According to TASK, a Ga vacancy near the interface of SiO2 on the polar faces of Al0.25Ga0.75N (IF 1, metal-face (0001) Al0.25Ga0.75N against SiO2, depth 5.8 Å in Al0.25Ga0.75N, NN: 4 N) (remark: one site in one model; one charge is only metastable; the defect moves or rebonds away from this site; a broken-symmetry spin state; the same calculation in HSE06 missed its lab check) has a thermodynamic charge transition level ε(+2/+1) referenced to the Al0.25Ga0.75N valence band maximum of -0.67 eV.

According to TASK, a Ga vacancy with added 2 H near the interface of Si3N4 on the polar faces of Al0.25Ga0.75N (in the Al0.25Ga0.75N layer, 3.2 Å from its metal-polar (0001) boundary with Si3N4 (interface 1)) (remark: one site in one model; one charge is only metastable; the same calculation in HSE06 missed its lab check) has a thermodynamic charge transition level ε(+2/+1) referenced to the Al0.25Ga0.75N valence band maximum of -0.16 eV and a thermodynamic charge transition level ε(+1/0) referenced to the Al0.25Ga0.75N valence band maximum of -0.21 eV.